## Nb$_3$Sn(100)/Cu$_3$Ge(001)
r2SCAN+rVV10 results
work of separation: 2.96 J/m²
shortest distance across: 2.48 Å
contact potential: -1.06 eV